First-principles data

Crystal	Symmetry	System	Functional	ΔE vs. the undeformed cell [meV/atom]	Longitudinal stress in uniaxial tension (+) or compression (−) [GPa]
Ge₃N₄	P31c	+1.2% strain applied along the [11-20] axis	MACE-MPA-0+D3(BJ) (machine-learned potential)	1.181	2.514